Q: What does GGA-PBEsol give for Na2BeGeSe3S in P1, No. 1 (ε_biax = +1.5% in the (001) plane, all other strains zero) (remark: without LO-TO splitting)?
A: The highest optical phonon frequency at Γ is 530 1/cm.

Q: What does PET-MAD-S 1.6 (machine-learned potential) give for Na2LaBiTe4 in P2/m, No. 10 (remark: without LO-TO splitting)?
A: The highest optical phonon frequency at Γ is 145 1/cm.

Task: estimate the GGA-PBEsol result for V3TiC4 in Cmmm (remark: without LO-TO splitting).
Answer: highest optical phonon frequency at Γ 758 1/cm

Task: estimate the r2SCAN meta-GGA result for Pd2Te in P63/mmc, No. 194 (remark: without LO-TO splitting).
Answer: highest optical phonon frequency at Γ 177 1/cm